{"compound": "Nb3Te2", "space_group": "I4/mmm", "system": "biaxially strained by +2% in the (001) plane", "method": "HSE06+D3(BJ)", "calculated Eg [eV]": 0.00}
{"compound": "Cd2MgS2Se2Zn", "space_group": "Pm", "method": "PET-OMAD-S (machine-learned potential)", "enthalpy of formation [eV/atom]": -0.81}